| compound | space group | case | functional | result |
|---|---|---|---|---|
| AgRbF3 | Pm-3m, cubic | neutral fluorine vacancy, calculated in a cell of 35 atoms | r²SCAN | density of states within about 0.4 eV of the Fermi energy 0.258 states/eV per atom |
| Al5InAs6 | P-3m1, trigonal | neutral fluorine at an interstitial site, calculated in a cell of 36 atoms | GGA-PBE | density of states within about 0.4 eV of the Fermi energy 0.225 states/eV per atom |
| AlRu2Ta | P4/mmm, tetragonal | ruthenium-site iridium, substitution level 1/16 | LDA | density of states within about 0.4 eV of the Fermi energy 0.320 states/eV per atom |
| Nb2CN | P-3m1, trigonal | neutral nitrogen vacancy (site 2 of 2), calculated in a cell of 48 atoms | GGA-PBE | density of states within about 0.4 eV of the Fermi energy 0.430 states/eV per atom |
| GeSi4C | P3m1 | neutral C vacancy, 24-atom cell | GGA-PBEsol | density of states within about 0.4 eV of the Fermi energy 0.190 states/eV per atom |
| Mo3Cr2TiN6 | P-31m, trigonal | - | revTPSS | density of states within about 0.4 eV of the Fermi energy 0.446 states/eV per atom; electron spin polarization in an energy window around EF 21.39 %; largest atomic spin magnetic moment 1.456 μB |
| hcp Ru | P63/mmc, hexagonal | - | r2SCAN+SOC | density of states within about 0.4 eV of the Fermi energy 0.779 states/eV per atom |
| Pt | R-3m, rhombohedral | neutral carbon at an interstitial site, +2.4% biaxial strain in the (111) plane, 27-atom supercell | GGA-PBE | density of states within about 0.4 eV of the Fermi energy 1.299 states/eV per atom |
| tetragonal WB | - | - | revPBE | density of states within about 0.4 eV of the Fermi energy 0.303 states/eV per atom |
| post-perovskite RhCaO3 | - | oxygen-site nitrogen (4-fold site), 16.7% N substitution | WC | density of states within about 0.4 eV of the Fermi energy 0.333 states/eV per atom; electron spin polarization in an energy window around EF 8.70 %; total spin moment per cell 0.607 μB; largest atomic spin magnetic moment 0.158 μB |
| theta-Ga2Cu | - | copper-site platinum, doped with 25% platinum and biaxially strained by -0.75% in the (001) plane | rSCAN | density of states within about 0.4 eV of the Fermi energy 0.245 states/eV per atom |
| Ga2PtLi | Fm-3m, cubic | gallium-site tin, substitution level 1/16 | GGA-PBE | density of states within about 0.4 eV of the Fermi energy 0.232 states/eV per atom |